Simulation summary

At the transition-state theory on PBEsol with r2SCAN+rVV10's prefactor level, an isolated Co atom adsorbed at the B-type ledge of Ag(111) (triangular microfacet geometry) (remark: the same calculation in r2SCAN+rVV10 missed its lab check on barriers) shows a jump rate per path over the step edge to the lower terrace at 25 °C of 1200 s⁻¹, a jump rate per path over the step edge to the lower terrace at 100 °C of 87000 s⁻¹, a jump rate per path over the step edge to the lower terrace at 250 °C of 1.2e+07 s⁻¹ and a jump rate per path over the step edge to the lower terrace at 400 °C of 1.8e+08 s⁻¹.